First-principles data

LAK gives Pt<sub>7</sub>Zr in #225 (uniaxial strain ε = +3% along [111]) a calculated energy band gap of 0.00 eV.

GGA-PBEsol gives CdMgTe<sub>2</sub> in #160 a calculated energy band gap of 1.28 eV.

HSE gives OsCoBa<sub>2</sub>O<sub>6</sub> in #139 (remark: not the ground state) a calculated energy band gap of 0.00 eV.

optB86b-vdW gives C<sub>20</sub>H<sub>13</sub>Br<sub>2</sub>As in #2 a calculated energy band gap of 3.00 eV.

DD-r2SCANH gives Ga<sub>3</sub>Al<sub>5</sub>N<sub>8</sub> in #21 (uniaxial strain ε = -1.5% along [100]) a calculated energy band gap of 4.24 eV.

LDA gives SeS in #1 (under biaxial strain of +3% in the (001) plane) a calculated energy band gap of 1.78 eV.

HSE12s predicts that Pb<sub>3</sub>Pd<sub>2</sub>RuMg<sub>3</sub> in #189 has a calculated energy band gap of 0.00 eV.

rev-vdW-DF2 predicts that PtPdHf<sub>2</sub>Ge<sub>2</sub> in #26 has a calculated energy band gap of 0.00 eV.

HSE06+D3(BJ) gives C<sub>8</sub>H<sub>8</sub>OS<sub>2</sub> in #2 (under biaxial strain of +0.5% in the (001) plane) a calculated energy band gap of 2.82 eV.

HSE06+D3(BJ) predicts that In2Br3I3 in P-6 (at 3 GPa) has a calculated energy band gap of 2.37 eV.

DD-r2SCANH predicts that C<sub>22</sub>H<sub>18</sub>O<sub>2</sub> in #2 has a calculated energy band gap of 4.52 eV.

PBEsol+DMFT predicts that CoTaHf<sub>2</sub>Si<sub>4</sub> in #25 has a calculated energy band gap of 0.00 eV.

AM05 gives Pt3Al in Pm-3m (+2% biaxial strain in the (111) plane) a calculated energy band gap of 0.00 eV.

GGA-PBEsol gives Pb3Sn2S3Te2 in R3m (remark: doubtful: the gap is so narrow that the bands may be crossed or inverted) a calculated energy band gap of 0.13 eV.

PBEsol+D3(BJ) gives Ag<sub>2</sub>LaSrSi<sub>2</sub> in #51 a calculated energy band gap of 0.00 eV.

r²SCAN gives Ni<sub>8</sub>V in #139 a calculated energy band gap of 0.00 eV.